DFT results

formula, symmetry, theory, density [g/cm³], mean distance to the nearest neighbour [Å], lattice constant a [Å], lattice constant b [Å], lattice constant c [Å], β of the conventional cell [°]
Ni4CoFeB6, Cm, DFT-PBE, 7.172, 1.949, 7.319, 2.909, 9.015, 90.05